First-principles data

monoclinic barium palladium gold antimonide Ba2Pd6AuSb (space group C2/m) by r2SCAN meta-GGA → orbital-resolved DOS at E_F for Ba 5d (eV⁻¹ per Ba atom) 0.16, orbital-resolved DOS at E_F for Pd 4d (eV⁻¹ per Pd atom) 0.22, orbital-resolved DOS at E_F for Au 5d (eV⁻¹ per Au atom) 0.079, orbital-resolved DOS at E_F for Sb 5s (eV⁻¹ per Sb atom) 0.043, orbital-resolved DOS at E_F for Sb 5p (eV⁻¹ per Sb atom) 0.62